Simulation summary

At the rev-vdW-DF2//r2SCAN+rVV10 level, benzotriazole adsorbed on Si(100)-(2×1), with one Cl on each dimer atom (intact molecule, surface coverage 0.85 nm^-2) (remark: not checked against measurements) shows an energy of adsorption, negative when adsorption is favorable of -0.39 eV. According to LAK + Landauer transport, Mg at the Σ5 (210)[001] symmetric tilt grain boundary in fcc Rh (substituting for Rh, 3.1 solute atoms per nm²) (remark: the same calculation in r2SCAN missed its lab check on pure metals' clean boundaries; may not be converged) has a solute-induced increase in specific grain boundary resistance of 0.158 fΩ m², an area-specific resistance of 0.460 fΩ m², a mean electron reflectance of 52.2 % and a ballistic Landauer conductance per unit area of 1.134 ×10¹⁵ S/m². According to rev-vdW-DF2, a 5-layer stack of MoS2 in AbA BaB CbC BcB CbC stacking (site order: bottom to top, uppercase = anion) (remark: not checked against measurements) has a calculated VBM–CBM gap of 0.93 eV. At the PBE0-D3(BJ)//ωB97X-D3(BJ) level, gaseous MgEt(NH2) (name: amido(ethyl)magnesium) (remark: not checked against measurements) shows an ionization energy without geometry relaxation of 8.23 eV, an adiabatic ionisation potential (AIP) of 7.94 eV, an adiabatic electron affinity (AEA) of 0.25 eV and a vertical photodetachment energy of the anion of 0.71 eV. According to LAK on r2SCAN geometries, a Ga atom (bonded to 4 O; 3.48 Å from the defect) at interstitial H (charge -1; as a hydroxyl; nearest metals Zn at 2.4 Å, In at 2.6 Å, In at 2.6 Å, In at 2.9 Å and Zn at 3.2 Å) in low-density a-InGaZnO4 (ρ = 4.75 g/cm³) (remark: such values missed their lab check; a learned potential made the glass; it may ionize in a larger cell; metals trap two of the electrons, and in HSE06 such forms are almost never as stable as charge +1) has a nuclear quadrupole coupling constant C_Q of ⁷¹Ga of 7.5 MHz. At the HSE06 ΔSCF on r2SCAN geometries level, an In atom (with a share of the trapped electrons; neighbours O at 2.09, 2.10 and 2.17 Å; nearest metal In at 3.01 Å; 1.44 Å from the defect) at an O vacancy (charge 0; the missing O was bonded to 3 In; nearest metals In at 1.4 Å, In at 2.1 Å, In at 2.2 Å, In at 3.2 Å and In at 3.6 Å) in amorphous In-Ga-Zn oxide (In:Ga:Zn = 10:1:1) (remark: not checked against measurements; a learned potential made the glass) shows an In 3d BE shift vs. mean In BE of the defect-free film of -0.28 eV. According to ωB97M-V//ωB97X-D3(BJ), the gas-phase reaction HfCpCl3 + cyclo[OSiH2OSiH2OSiH2] → Hf(OSiH2OSiH2OSiH2(cyclo[CHCHCHCHCH]))Cl3 (second reactant: a molecular model of a siloxane ring of three Si; surface modeled: silica) (remark: not checked against measurements; the new group bends back onto the metal, which a surface may not allow) has a reaction enthalpy ΔH_r (298 K) of 51.1 kJ/mol, a ΔG_rxn (100 °C, 1 bar) of 116.6 kJ/mol, a ΔG_rxn (200 °C, 1 bar) of 134.9 kJ/mol, a ΔG_rxn (300 °C, 1 bar) of 153.0 kJ/mol and a ΔG_rxn (400 °C, 1 bar) of 171.0 kJ/mol. According to DFT-PBEsol, interstitial Zn in HfZrO4 (space group Pc) (an ordered alloy, in the lowest form on its migration path) (remark: a rival form or path lies close; not checked against measurements) has a lowest eigenvalue of the elastic dipole tensor in charge state 0 (positive for lattice expansion) of 11.1 eV, a P_2 (q = 0), elastic dipole tensor eigenvalue with P_1 ≤ P_2 ≤ P_3 (positive for expansion) of 15.8 eV and an elastic dipole tensor, max. principal value (q = 0, > 0 for expansion) of 19.1 eV. According to rev-vdW-DF2, SiCl3* ⟶ SiCl2* + Cl* at the Si-terminated (011) facet of PtSi (lattice constants b < a < c) (remark: not checked against measurements) has a reaction energy for separately adsorbed reactants and products of -0.36 eV. At the r2SCAN-D4/SMD//B3LYP-D4 with no outer waters and a literature proton hydration energy level, the aqueous half-reaction [Ti(OH)(H2O)5]³⁺ + e⁻ ⇌ [Ti(OH)(H2O)5]²⁺ (remark: the same calculation in ωB97M-V/SMD missed its lab check; the method's mean absolute error on like measurements is 0.26 V) shows a standard redox potential (vs. SHE) of 0.72 V. According to r2SCAN+rVV10, a surface O atom (bonded to Hf, and to Ta of the adsorbate; 0.2 Å above the adsorbate-free surface's top heavy atom) beside the adsorbed product of the step O-H* + TaCl5 → O-TaCl4* + HCl on monoclinic HfO2(-111) hydroxylated to 2.3 bridged and 2.3 terminal OH groups/nm² (surface coverage 0.76 nm⁻²) (remark: the product may have lower forms) has a r(O-Hf) of 2.11 angstrom and a surface–adsorbate O–Ta bond length of 1.81 angstrom. According to r2SCAN + a Boltzmann size-effect model, NiSi (space group Pmmn) ((111) surface on top, current in-plane and orthogonal to [1-10], single-crystal, purely diffuse surfaces, a the shorter of the a and b axes) (remark: not checked against measurements; its bulk resistivity comes from a calculation that missed its lab check) has a thin-film resistivity at 295 K and 5 nm thickness of 19.2 μΩ cm, a thin-film resistivity at 295 K and 10 nm thickness of 13.8 μΩ cm and a thin-film resistivity at 295 K and 20 nm thickness of 10.8 μΩ cm. At the DFT-r2SCAN level, an ordered alloy formed by replacing 1 out of every 8 Al atoms with Zn in AlN (space group P63mc) (wurtzite, charge-neutral Al7ZnN8 supercell, space group P3m1, (10-10)[-12-10] shear, other stress components relaxed) shows a length of the most stretched Al–N bond at 0% shear strain of 1.877 angstrom, a length of the most stretched Al–N bond at 1.4% shear strain of 1.882 angstrom, a length of the most stretched Al–N bond at 3.5% shear strain of 1.889 angstrom, a length of the most stretched Al–N bond at 7% shear strain of 1.900 angstrom, a length of the most stretched Al–N bond at 10.5% shear strain of 1.911 angstrom and a length of the most stretched Al–N bond at 14% shear strain of 1.921 angstrom. According to optB86b-vdW on r2SCAN geometries, Ag_i migration in TiSi2 (space group Fddd) (lattice parameters a < b < c) (remark: not checked against measurements) has a diffusion barrier along [110] of 0.50 eV, an activation energy for migration in three dimensions of 0.64 eV and a solution energy at the highest saddle point, relative to bulk Ag of 4.59 eV. At the ωB97M(2) with measured sublimation enthalpies level, the reaction Mo(acac)3(g) + 3/2 H2(g) → Mo(s) + 3 CH3CCC(CH3)O(g) + 3 H2O(g) (acac: acetylacetonate) (remark: the same calculation in ωB97M-V missed its lab check) shows an enthalpy change of the reaction at 298 K of 6.00 eV. At the transition-state theory on r2SCAN+rVV10 level, the reaction Si-H + H2O → Si-OH + H2 of one molecule with one Si-H bond in a-SiC:H with 42 at.% H (modeled as Si40C44H60) (for a single 1.48 Å bond judged typical, the attacked silicon binding hydrogen at 1.48 Å and three carbon atoms at 1.92, 1.93 and 2.03 Å, the leaving hydrogen binding 1 Si) (remark: not checked against measurements; the glass is a bond-switching model; may be several orders of magnitude too high; no tunnelling or back reaction) shows an intrinsic rate constant at 25 °C with the molecule in place at the bond (log10 of the value in s⁻¹) of -20.9 and a log10(r/s⁻¹) for the per-bond rate r at 25 °C and an equilibrium gas pressure of 1 bar of -25.5. At the CCSD(T)//ωB97X-D3(BJ) level, the gas-phase dissociation InCl(OiPr) → InCl + OiPr (remark: not checked against measurements) shows a BDE(0 K) of 1.17 eV. According to LDA on r2SCAN+rVV10 geometries, boron substituting for aluminum at the 180-degree domain wall on (10-10) in wurtzite AlN (zigzag IDB*, +2% biaxial strain perpendicular to c, q = 0, 93 Å² of wall per defect) (remark: not checked against measurements) has an E_b to the domain wall (positive if attractive) of 0.078 eV and an energy difference between the two domains (absolute value) of 0.000 eV. At the scalar-relativistic r2SCAN level, an isolated neutral Kr–Pt atom pair (lowest state found, φ defined by V(r) = (Z_1Z_2e²/4πε_0r)φ(r)) (remark: not checked against measurements) shows a screening function χ at an internuclear separation of 0.35 Å of 0.0828, a screening function χ at an internuclear separation of 0.4 Å of 0.0652, a screening function χ at an internuclear separation of 0.45 Å of 0.0517, a screening function χ at an internuclear separation of 0.5 Å of 0.0408, a screening function χ at an internuclear separation of 0.6 Å of 0.0260 and a screening function χ at an internuclear separation of 0.7 Å of 0.0174. According to DFT-HSE06, the C_O-H_i complex in alpha-quartz SiO2 (lowest formation energy configuration for each q) (remark: the supercell may bias an open shell's anisotropy; not checked against measurements) has a ΔE^f (q = 0, hydrostatic, ΔV/V_0 = -1.5%) of 33 meV, a ΔE^f (q = 0, hydrostatic, ΔV/V_0 = +1.5%) of -30 meV, a change in defect formation energy at -2% biaxial strain in the (001) plane for charge state 0 of 88 meV, a change in defect formation energy at +2% biaxial strain in the (001) plane for charge state 0 of -73 meV, a strain-induced shift in formation energy for the lowest-energy defect orientation, uniaxial stress along [100], -1% strain, q = 0 of 6 meV and a strain-induced shift in formation energy for the lowest-energy defect orientation, uniaxial stress along [100], +1% strain, q = 0 of -40 meV. According to DFT-PBEsol, wurtzite Al0.75Sc0.25N with Y on 8.33% of the cation sites ((0001) film at -3% biaxial strain, one quasi-random Al32Sc12Y4N48 cell) (remark: not checked against measurements) has a lattice constant a of 3.191 angstrom and a unit-cell edge c of 5.189 angstrom. According to ωB97M-V//r2SCAN+rVV10, the reaction C4H7O2* + H* → C3H8 + CO2* at a full inhibitor layer of butanoic acid (bound by nPrCOOH + OH* → C4H7O2* + H2O; 4.5 per nm²) on a-Al2O3 slab with 7.2 surface OH per nm² (1.11 nm² periodic slab model) (remark: r2SCAN+rVV10 missed its lab check on layers' densities and losses; one patch of a glass that a learned potential made; the slab has a lower form) has a barrier height of 2.90 eV. At the optB88-vdW//rev-vdW-DF2 level, the reaction Hf(Cp)* → Hf* + (Cp)* on Hf/N-terminated HfN(100) (remark: the same calculation in rev-vdW-DF2 missed its lab check; the program warned about an electronic state; the saddle has no imaginary mode on a rigid slab; close to its periodic image, so may depend on the cell's size; a much lower path may exist) shows a barrier height from the adsorbed reactant to the transition state of 1.51 eV. According to B2GP-PLYP-D3(BJ)//ωB97X-D3(BJ), the gas-phase electron-impact dissociative ionization e + AsO2(OH) → AsO(OH)⁺ + O + 2e (remark: not checked against measurements) has a thermochemical threshold at 0 K of 13.47 eV. At the r2SCAN+rVV10 level, Gd-doped rocksalt Al0.75Sc0.25N with 8.33% of the cation sites substituted (zero stress, one Al32Sc12Gd4N48 special quasirandom structure (SQS)) (remark: not checked against measurements) shows a lattice constant a of 4.274 angstrom. According to binary-encounter-Bethe (BEB) theory on Hartree-Fock orbitals with an ωB97M-V threshold, gaseous i-C3F7OCH3 (name: heptafluoroisopropyl methyl ether) (remark: not checked against measurements) has an electron energy at the ionization cross section maximum of 118 eV. According to r2SCAN+rVV10 with PBEsol's Born charges and ε∞, a rutile cell of 8 TiO2 formula units with 2 Ti replaced with Sc and 1 O atom removed (minimum-energy configuration among those tried, (110) film with in-plane lattice fixed to SnO2, SG Cm, ideal rutile axes a ≤ b, one domain, 0 K, constant strain) (remark: this method missed its lab check; for one orientation of the dopants; the cell is polar, so this may be a frozen ferroelectric's response; undoped rutile TiO2 comes out much too soft) has a cross-plane relative permittivity ε_r from the D–E chord between ±1 MV/cm of 29.1, a through-thickness polarization induced by a 1 MV/cm field (polarity with the weaker response) of 2.32 μC/cm² and a capacitive energy density at 1 MV/cm (E ⊥ film plane, stiffer bias direction) of 1.13 J/cm³. At the RPBE level, W3 cluster adsorbed on the bare theta-TaN(0001) surface with Ta termination (most stable cluster geometry obtained, surface reaction not included) (remark: the same calculation in r2SCAN+rVV10 missed its lab check) shows an energy gain per atom on clustering of isolated adatoms (positive if clustering is favourable) of 0.47 eV, an energy required to detach a single atom from the cluster onto the bare surface as an isolated adatom of 0.58 eV, an excess energy per atom relative to the bulk metal of 1.20 eV and an E_bind per atom, free-atom reference (positive = stable) of 6.46 eV. At the rev-vdW-DF2 level, SiH3OC(CH3)(CHC(CH3)(O)) adsorbed at the Co/Si-terminated (110) face of CoSi2 (remark: a lower, chelated state may have been missed; some starts fell apart, so it may be short-lived) shows a change in zero-point energy upon adsorption of 0 eV, a sum of net atomic Bader charges over the adsorbate of -1.39 e, a ΔΦ upon adsorption (1 adsorbate per 1.21 nm²) of -0.65 eV and a largest harmonic frequency of the adsorbed species of 3042 cm^-1. According to PBEsol on r2SCAN+rVV10 geometries, rutile TiO2 codoped with 2 Ga_Ti and 2 Ta_Ti per 8 f.u. (energetically most favorable arrangement found, stress-free monoclinic cell (Cm), referred to ideal rutile axes with a ≤ b) (remark: not checked against measurements) has a mean Born dynamical charge of gallium in the a direction of 4.02 e, a mean Born charge of gallium in the b direction of 4.02 e, a mean Ga Born charge Z* parallel to the c axis of 4.06 e, a mean Born dynamical charge of oxygen in the a direction of -2.80 e, a mean Born charge of oxygen in the b direction of -2.80 e and a mean O Born charge Z* parallel to the c axis of -3.18 e. At the DFT-r2SCAN level, the 10 non-hydroxyl O atoms (those within 4 Å of the defect) at interstitial H (charge +1; as a hydroxyl; nearest metals Zn at 2.2 Å, Ga at 2.5 Å, In at 2.6 Å, In at 2.9 Å and In at 2.9 Å) in amorphous In-Ga-Zn oxide (In:Ga:Zn = 3:1:2) (remark: not checked against measurements; a learned potential made the glass; without the cell's charged background, about 0.2 eV higher per unit of positive charge) shows a mean initial-state chemical shift in O 1s binding energy with respect to the same sites in the defect-free host of 0.09 eV. According to optB88-vdW//rev-vdW-DF2, Cu(iPr-amd) adsorbed on Al-terminated θ-CuAl2(001) precovered with 6.6 CH3 per nm² (1.83 nm² cell, iPr-amd: N,N'-diisopropylacetamidinate) (remark: the same calculation in rev-vdW-DF2 missed its lab check on clean surfaces; the surface itself rearranges; the layer rearranges into a higher form than its reference, and a lower one may exist) has an E_ad (negative = bound) of -3.49 eV and an E_ads − E_ads(clean surface), positive if weaker of 0.94 eV.